Computed values

formula  space group  theory  result
Hf4Mo2Ga3C3  C2/c  r²SCAN  n(Ga 4p) per atom summed over filled states 2.2; mean energy of the filled gallium 4p states measured from the Fermi level -3.11 eV; n(C 2p) per atom summed over filled states 3.2; mean energy of the filled carbon 2p states measured from the Fermi level -4.49 eV
Ni3PtTe8  C2/m, No. 12  r²SCAN+rVV10  resistivity × MFP, worst axis 19.3 ×10⁻¹⁶ Ω m²
Y3PdAu2In3  P-62m, No. 189  r²SCAN  average interband ε₂ between 800 and 2500 nm 25
SrIrSi  P2_13, No. 198  r²SCAN  reflectivity (450 nm) 49 %; reflectivity (550 nm) 50 %; reflectivity (633 nm) 50 %; reflectivity (650 nm) 48 %